DFT results

WMoPt₄ [P4/mmm, tetragonal] / TPSS / formation energy: -0.3 eV atom⁻¹